Simulation summary

Crystal	Space group	Case	Method	Remark	Hole conductivity effective mass (directional harmonic mean) [m_0]
AlTaO₄	C2/m	-3.6% biaxial strain in the (001) plane	PBE	doubtful	2.608